Simulation summary

## interfacial Ru in the Ir(111)/SiO₂(0001) coincidence interface (crystalline SiO₂, α-quartz structure, O-terminated), most stable site, one solute atom per 0.83 nm², matched at 13:4 surface cells, rotated by 13.9°, SiO2 strained by -0.4% and -0.4%
r2SCAN results
remark: an idealized interface, with no sites tried inside the SiO2; the partner has distorted
shortest Ru-O distance from the solute: 2.09 Å
shortest Ru-Ir distance from the solute: 2.64 Å
net Bader charge of the Ru solute: 0.72 e
Voronoi volume of the Ru solute: 13.5 Å³